DFT-r2SCAN predicts that tetragonal Mg3BN3 (P4/mmm, tetragonal) (at a pressure of 5 GPa) has an elastic constant C33 of 320.6 GPa, an elastic constant C44 of 20.06 GPa and a Poisson's ratio (Hill average) of 0.327.